According to r²SCAN+rVV10, the reaction Ru(tmm)(CO)3 → C7H5O3Ru* + H* (by C-H scission; Ru(tmm)(CO)3 = tricarbonyl(trimethylenemethane)ruthenium) at a full inhibitor layer of acetic acid (bound by AcOH → C2H3O* + O* + ½ H2; 3.9 per nm²) on bare (110) face of molybdenum (1.54 nm² cell) (remark: an unconfirmed saddle; the inhibitors move aside, over an unknown barrier) has a transition-state Bader charge of the reacting C atom of -0.55 e and a transition-state Bader charge of the reacting H atom of -0.14 e.
At the r²SCAN+rVV10 level, the reaction O-SiMe2(NMe2)* + NH2 → O-SiMe2(NMeCH2)* + NH3 (hydrogen abstraction by a radical; following O-H* + SiMe2(NMe2)2 → O-SiMe2(NMe2)* + HNMe2; the grafted Si is bonded to one O of the surface) on α-cristobalite SiO2(101) terminated by 4.9 non-geminal single silanol groups per nm² (1.63 nm² cell) shows a transition-state Bader charge of the reacting C atom of 0.29 e, a transition-state Bader charge of the reacting H atom of 0.20 e and a transition-state Bader charge of the reacting N atom of -0.87 e.
At the r²SCAN+rVV10 level, the reaction HfCp(OMe)3 → C8H13HfO3* + H* (by C-H scission; HfCp(OMe)3 = (cyclopentadienyl)trimethoxohafnium) at a full inhibitor layer of butanethiol (bound by BuSH → C4H9* + S* + ½ H2; 2.7 per nm²), less one molecule per cell, on bare W(110) (1.48 nm² cell) shows a transition-state Bader charge of the reacting C atom of -0.35 e and a transition-state Bader charge of the reacting H atom of -0.04 e.
According to r²SCAN+rVV10, the reaction RuCp2 → C10H9Ru* + H* (by C-H scission, on the surface's metal atoms; RuCp2 = bis(cyclopentadienyl)ruthenium) on clean TiN(100) (1.16 nm² cell) has a transition-state Bader charge of the reacting C atom of -0.27 e and a transition-state Bader charge of the reacting H atom of -0.09 e.
According to r²SCAN+rVV10, the reaction RuCp2 → C10H9Ru* + H* (by C-H scission; RuCp2 = bis(cyclopentadienyl)ruthenium) at a full inhibitor layer of ethanol (bound by EtOH → C2H5O* + ½ H2; 4.7 per nm²), less one molecule per cell, on bare (111) face of copper (1.48 nm² cell) (remark: an unconfirmed saddle; the inhibitors move aside, over an unknown barrier) has a transition-state Bader charge of the reacting C atom of -0.32 e and a transition-state Bader charge of the reacting H atom of -0.04 e.
At the r²SCAN+rVV10 level, the reaction Ru(EtCp)2 → C14H17Ru* + H* (by C-H scission; Ru(EtCp)2 = bis(ethylcyclopentadienyl)ruthenium) at a full inhibitor layer of chlorotrimethylsilane (bound by SiMe3Cl → SiC3H8Cl* + ½ H2; 1.9 per nm²) on bare (0001) face of ruthenium (1.57 nm² cell) (remark: an unconfirmed saddle; other bonds change too; the inhibitors move aside, over an unknown barrier) shows a transition-state Bader charge of the reacting C atom of -0.34 e and a transition-state Bader charge of the reacting H atom of 0.07 e.
According to r²SCAN+rVV10, the reaction aniline → C6H6N* + H* (by C-H scission) on bare NiSi(010) surface, indexed in Pnma with b as the shortest axis (1.13 nm² cell) (remark: the slab has a lower form) has a transition-state Bader charge of the reacting C atom of -0.58 e and a transition-state Bader charge of the reacting H atom of -0.01 e.
According to r²SCAN+rVV10, the reaction SiF4(g) → SiF3* + F* (dissociative adsorption; SiF3 goes to the C atom and F to the Si atom) at two bonded surface atoms (bare Si and bare C) on 4H-polytype SiC(11-20) otherwise covered by H (1.07 nm² cell) has a transition-state Bader charge of the reacting C atom of -2.78 e and a transition-state Bader charge of the reacting F atom of -0.91 e.